a mean-field microkinetic model on rev-vdW-DF2 (worse than guessing on published processes) run on thermal ALD Mo on Mo(110), pulse sequence MoCl4 → O2 → NH3, doses: 10 Pa for 2 s then 100 Pa for 10 s then 100 Pa for 10 s, with 5 s purges (remark: this model missed its lab check; saturation is unsure, as dense layers rebuild the surface; no growth of Mo, with solid MoO2 favoured; that may be false, as this functional puts deposition too far uphill) finished: net GPC (Mo, 100 °C) = 0.00 atoms/nm², net GPC (Mo, 200 °C) = 0.00 atoms/nm², net GPC (Mo, 300 °C) = 0.00 atoms/nm², net GPC (Mo, 400 °C) = 0.00 atoms/nm²